Computed values

formula & space group & case & theory & remark & ¹¹⁵In nuclear quadrupole coupling constant [MHz] & integrated spin magnetization in the atom's Voronoi volume [electrons] \\
\hline
cubic indium sesquioxide & - & O self-interstitial, charge -1, spin 1/2, about C1 symmetry, nucleus: In with 7 O at 2.18 to 2.43 Å, 2.43 Å from the atom with the most spin & DD-PBE0 on HSE06 geometries & this charge is never the stable one & 132 & -0.003 \\
InGaZnO4 & P2/m & F on O's site next to interstitial F, Ga and Zn ordered in rows, charge +1, spin 1/2, on the O site with 2 Ga and 2 Zn at a mean 1.99 Å, about C1 symmetry, nucleus: In with 6 O at 2.16 to 2.23 Å, 5.15 Å from the atom with the most spin & DD-PBE0 on HSE06 geometries & - & 188 & -0.001 \\